Relaxed structures from a DFT study of the gas-phase addition CrO2Cl2 + SiH2Cl2 → CrO(SiH2ClO)Cl3

They can include metastable forms and fragments. Learned potentials proposed many of the starting structures.

A free molecule (4 Cl, 1 Cr, 2 H, 2 O and 1 Si atoms, singlet), relaxed in ωB97X-D3(BJ):
10
pbc="F F F"
Cr 0.937 0.843 -0.452
Cl 0.646 2.935 0.14
Cl -0.339 1.352 -2.145
Cl 1.261 0.589 1.745
O 2.327 0.826 -1.016
O 0.375 -0.768 -0.436
Si -0.948 -1.423 0.362
H -1.576 -2.333 -0.611
H -0.445 -2.09 1.574
Cl -2.237 0.069 0.839
